Simulation summary

| crystal | symmetry | case | method | average nearest-neighbor distance [angstrom] | slab thickness d between the centres of the outermost atoms [angstrom] | minimum interatomic distance [angstrom] |
|---|---|---|---|---|---|---|
| Al3InP2Sb2 | Cm | (010) surface, 4.2 Å film | PBE | 2.428 | 3.392 | 2.306 |
| Cd5S3Se2(11-20) | #160 | thickness t = 4.3 Å | PBE | 2.512 | 2.763 | 2.481 |